crystal	symmetry	case	functional	computed E_gap [eV]
Nb5Mo	#123	+1.8% shear deformation between [001] and [110]	AM05	0.00
Ag2Ir5	#139	-	optB88-vdW	0.00
C4H12Al2B12Cl12	#14	-	HSE06+D3	4.51
Co2Cu3In5	#156	under an applied pressure of 16 GPa	MS-B86bl	0.00